Calculated properties

Compound & Case & Theory & Remark & Result \\
\hline
(0001) surface of β-Si$_3$N$_4$ covered with NH$_2$ (6.0 nm⁻²) and NH (6.0 nm⁻²) & reaction N-H* + GeMe4 → N-GeMe3* + CH4 (first ligand exchange), A$_{cell}$ = 1.50 nm² & transition-state theory on HSE06-D3(BJ)//r²SCAN+rVV10 with a CCSD(T) cluster correction & r2SCAN+rVV10 missed its lab check on barriers & log10 of the rate constant (s⁻¹) for reaction from the adsorbed state at 100 °C -21.9; log10 of the rate constant (s⁻¹) for reaction from the adsorbed state at 200 °C -14.7; log10 of the rate constant (s⁻¹) for reaction from the adsorbed state at 300 °C -10.0; log10 of the rate constant (s⁻¹) for reaction from the adsorbed state at 400 °C -6.8 \\
Ge(100)-2×1 with each dimer capped by one OH and one H and all OH aligned along one side of the row & etch step (*Ge)2(*GeH)Ge(OH) + HF(g) + HF(g) → (*Ge)2(*GeH)GeF + HF(g) + H2O(g) (HF replacing OH, with a second HF as the proton's relay), at the Ge initially bonded to O at 1.80 Å and to Ge at 2.44, 2.45 and 2.52 Å, breaking its 1.80 Å bond, 1.28 nm² cell & transition-state theory on rev-vdW-DF2//r²SCAN+rVV10 & r2SCAN+rVV10 missed its lab check on barriers; the products lie above the transition state & log10 of the rate constant in s⁻¹ for reaction from the adsorbed state at 25 °C 2.0; log10 of the rate constant in s⁻¹ for reaction from the adsorbed state at 250 °C 6.8; log10 of the rate constant in s⁻¹ for reaction from the adsorbed state at 600 °C 9.4 \\
clean InAs(001) with the β2(2×4) reconstruction & reaction H2O(g) → OH* + H* (dissociative adsorption) at the two atoms of one dimer (bare As and bare As), top dimer, 2.96 nm² surface cell & transition-state theory on rev-vdW-DF2//r²SCAN+rVV10 & r2SCAN+rVV10 missed its lab check on barriers; a higher saddle may lie on the way; the adsorbed state is at another site & log10 of the rate constant in s⁻¹ from the adsorbed state at 400 °C -3.2; log10 of the rate constant in s⁻¹ from the adsorbed state at 550 °C -0.2; log10 of the rate constant in s⁻¹ from the adsorbed state at 700 °C 1.9 \\
silanol-terminated SiO$_2$(101) in the α-cristobalite structure, α$_{OH}$ = 4.9 OH/nm² (single silanols only) & reaction O-Sc(C5H5)2* + O3 → O-Sc(C5H5)(C5H5O3)* (oxidant's insertion; following O-H* + ScCp3 → O-Sc(C5H5)2* + CpH; the grafted Sc is bonded to one O and one OH of the surface), in-plane supercell area 1.63 nm² & transition-state theory on RPBE//r²SCAN+rVV10 & not checked against measurements; one determinant describes ozone poorly & log10 of the rate constant in s⁻¹ from the adsorbed state at 300 °C 8.4; log10 of the rate constant in s⁻¹ from the adsorbed state at 400 °C 8.9 \\
H-covered diamond(110) & reaction H* + H* → H2(g) (recombinative desorption) at two bonded surface atoms (C-H and C-H), 1.07 nm² cell & transition-state theory on rev-vdW-DF2//r²SCAN+rVV10 & r2SCAN+rVV10 missed its lab check on barriers; a spin crossing wasn't calculated; its electronic state is in doubt; the saddle may be that of another motion & decadic logarithm of the kinetic constant for passing over the barrier, k in s⁻¹, at 700 °C -5.0; decadic logarithm of the kinetic constant for passing over the barrier, k in s⁻¹, at 900 °C -1.5; decadic logarithm of the kinetic constant for passing over the barrier, k in s⁻¹, at 1100 °C 1.1 \\
H-passivated InN(0001) (2×2) surface with N adatoms & reaction AlCl3(g) + H* → AlCl2* + HCl(g) (exchange with a surface group; the molecule's Cl atom bonds to the surface group's H atom, and the rest of the molecule stays on the surface) at a surface N adatom, in-plane supercell area 1.30 nm² & transition-state theory on rev-vdW-DF2//r²SCAN+rVV10 & not checked against measurements; a lower path may exist; the products lie above the transition state; the saddle may be that of another motion & log10 of the rate constant in s⁻¹ from the adsorbed state at 400 °C -7.1; log10 of the rate constant in s⁻¹ from the adsorbed state at 550 °C -3.2; log10 of the rate constant in s⁻¹ from the adsorbed state at 700 °C -0.6 \\
amorphous InGaZnO$_4$ surface with 6.9 OH groups per square nanometer & reaction O-SiH(NMe2)2* + H2O → O-SiH(NMe2)(OH)* + HNMe2 (co-reactant's ligand exchange; following O-H* + SiH(NMe2)3 → O-SiH(NMe2)2* + HNMe2; the grafted Si is bonded to one O of the surface), A$_{cell}$ = 1.16 nm² & transition-state theory on rev-vdW-DF2//r²SCAN+rVV10 & r2SCAN+rVV10 missed its lab check on barriers; a higher saddle may lie on the way; one patch of a glass that a learned potential made & log10 of the rate constant (s⁻¹) for reaction from the adsorbed state at 300 °C 5.8; log10 of the rate constant (s⁻¹) for reaction from the adsorbed state at 400 °C 6.8 \\
bare β-Ga2O3(010) & reaction NH3 → NH2* + H* (dissociative adsorption), 1.37 nm² cell & transition-state theory on RPBE//r²SCAN+rVV10 & r2SCAN+rVV10 missed its lab check on barriers & log10 of the rate constant in s⁻¹ from the adsorbed state at 100 °C 2.9; log10 of the rate constant in s⁻¹ from the adsorbed state at 200 °C 4.9; log10 of the rate constant in s⁻¹ from the adsorbed state at 300 °C 6.3; log10 of the rate constant in s⁻¹ from the adsorbed state at 400 °C 7.2 \\
hydroxylated m-ZrO$_2$(-111) slab carrying 4.5 bridging OH groups per square nanometre & reaction O-Zr(OMe)3* + H2O → O-Zr(OH)(OMe)2* + MeOH (co-reactant's ligand exchange; following O-H* + Zr(OMe)4 → O-Zr(OMe)3* + MeOH; the grafted Zr is bonded to two O of the surface), A$_{cell}$ = 1.33 nm² & transition-state theory on rev-vdW-DF2//r²SCAN+rVV10 & r2SCAN+rVV10 missed its lab check on barriers; a higher saddle may lie on the way; the barrier may be largely the molecule's release from another site; the products lie above the transition state & log10 of the rate constant (s⁻¹) for reaction from the adsorbed state at 400 °C 6.9 \\
HfF$_4$(100) slab & ligand transfer F* + Zn(C2H5)2 → C2H5* + ZnF(C2H5), which hands C2H5 to a top Hf atom (originally bonded to 6 F), 1.52 nm² slab cell & transition-state theory on rev-vdW-DF2//r²SCAN+rVV10 & r2SCAN+rVV10 missed its lab check on barriers; a higher saddle may lie on the way; the barrier may be largely the molecule's release from another site; the products lie above the transition state & log10 of the rate constant (s⁻¹) from the adsorbed state at 150 °C 8.3; log10 of the rate constant (s⁻¹) from the adsorbed state at 250 °C 9.0; log10 of the rate constant (s⁻¹) from the adsorbed state at 350 °C 9.4 \\
non-crystalline Si$_2$N$_2$O with functional groups at areal densities of 1.7 nm⁻² (NH$_2$), 3.4 nm⁻² (OH) and 3.4 nm⁻² (NH) & etch step (*N)(*O)2Si(NH2) + HF(g) + H2O(g) → (*N)(*O)SiF(NH2) + *OH + H2O(g) (HF breaking the Si-O back bond, with H2O as the proton's relay), cleavage of the 1.63 Å bond of the Si initially coordinated by O at 1.63 and 1.64 Å and N at 1.71 and 1.72 Å, cell area 1.18 nm² & transition-state theory on r²SCAN+rVV10 & this method missed its lab check on barriers; a higher saddle may lie on the way; a lower path may exist; its edge-sharing tetrahedra may be unusually reactive; one patch of a glass that a learned potential made; one site of one small amorphous model; the products lie above the transition state; the surface is metastable, as it has a lower form & log10 of the rate constant in s⁻¹ for reaction from the adsorbed state at 25 °C -5.3; log10 of the rate constant in s⁻¹ for reaction from the adsorbed state at 250 °C 2.1; log10 of the rate constant in s⁻¹ for reaction from the adsorbed state at 600 °C 6.0 \\
otherwise H-covered AlN(0001) surface & reaction H2O(g) + C2H5* → OH* + C2H6(g) (exchange with a surface group; the molecule's H atom bonds to the surface group's C atom, and the rest of the molecule stays on the surface) at a surface Al atom, H on three top atoms in four, a neighbouring Al bears H, 1.00 nm² cell & transition-state theory on HSE06-D3(BJ)//r²SCAN+rVV10 & not checked against measurements; the surface rearranged as it relaxed & log10 of the rate constant (s⁻¹) for reaction from the adsorbed state at 1100 °C 9.4; log10 of the rate constant (s⁻¹) for reaction from the adsorbed state at 1350 °C 10.0; log10 of the rate constant (s⁻¹) for reaction from the adsorbed state at 1600 °C 10.4 \\
CoCl$_2$(10-14) with a single extra CoCl$_2$ formula unit & ligand transfer Cl* + H(Me2amd) → Me2amd* + HCl (Me2amd = N,N'-dimethylacetamidinate), which hands Me2amd to the added Co atom (originally bonded to 4 Cl), 1.49 nm² slab cell & transition-state theory on r²SCAN+rVV10 & this method missed its lab check on barriers; the products lie above the transition state & log10 of the rate constant (s⁻¹) from the adsorbed state at 150 °C -3.9; log10 of the rate constant (s⁻¹) from the adsorbed state at 250 °C -0.4; log10 of the rate constant (s⁻¹) from the adsorbed state at 350 °C 2.0 \\
hydroxylated bixbyite In$_2$O$_3$(111) surface with a bridging OH density of 3.4 nm⁻² & reaction O-H* + O-InCl2* → (O)2InCl* + HCl (later ligand exchange; following O-H* + InCl3 → O-InCl2* + HCl; the grafted In is bonded to one O and one OH of the surface), in-plane supercell area 1.78 nm² & transition-state theory on r²SCAN+rVV10 & this method missed its lab check on barriers; the products lie above the transition state & decadic logarithm of the kinetic constant for passing over the barrier, k in s⁻¹, at 100 °C -15.6; decadic logarithm of the kinetic constant for passing over the barrier, k in s⁻¹, at 200 °C -9.5; decadic logarithm of the kinetic constant for passing over the barrier, k in s⁻¹, at 300 °C -5.5; decadic logarithm of the kinetic constant for passing over the barrier, k in s⁻¹, at 400 °C -2.7 \\